First-principles data

crystal, space group, method, formation enthalpy [eV/atom]
Hf4As3P, "P-3m1, #164", DFT (r2SCAN), -1.25